Calculated properties

We ran r²SCAN+D4 on BiScAlTe3 (P-3m1) and found that its bulk modulus is 23 GPa.

We ran r2SCAN on cubic Th<sub>3</sub>Ni<sub>4</sub>In<sub>13</sub> intermetallic (Pm-3n) and found that its bulk modulus is 88 GPa.